According to optB86b-vdW, Cd substituting for As in KAs4O6Br (space group P6/mmm) (1 in 12) (remark: doubtful: it includes the strain energy of another functional's geometry) has an energy of substitution of 2.47 eV.
At the TASK level, the (11-20) surface of Ca4MgTe5 (space group R-3m) (8.8 Å film) shows an IP of 4.65 eV.
According to mBEEF, Ca₅Ir₃O₁₂ (space group P-62m, hexagonal) has a density of states within about 0.4 eV of the Fermi energy of 0.511 states/eV per atom.
At the DFT-HSE06 level, KYIn₂Cl₆ (space group R3, rhombohedral) shows a calculated largest gap near EF of 4.679 eV and a calculated HOMO-LUMO gap of 4.679 eV.